DFT results

Ba-Sc-Os-Sn compound BaSc4Os2Sn (Cmcm, no. 63); r2SCAN+rVV10; formation energy -0.56 eV per atom
NaLi2SrCaPN4 (P21, no. 4); HSE06; formation energy -0.79 eV per atom
Ag20Ge10OS20 (P-1, no. 2); HSE06; formation energy -0.28 eV per atom
Rh3Te8 (rhodium telluride) (R-3, no. 148); r2SCAN+rVV10; formation energy -0.41 eV per atom
AlV4O8 (aluminum vanadium oxide) (R3m, no. 160); r2SCAN+U; formation energy -2.57 eV per atom
NaAg3Ge2O6 (P63/mcm, no. 193); r²SCAN; formation energy -1.26 eV per atom
V2O5 (P4/n), no spin; r2SCAN+U; formation energy -2.30 eV per atom; vs experiment: V2O5 (Pmmn): formation enthalpy = -380 kcal/mol, or -2.35 eV/atom (298 K)
YBi2ScO8 (yttrium bismuth scandium oxide) (P2/c, no. 13); r2SCAN+rVV10; formation energy -2.22 eV per atom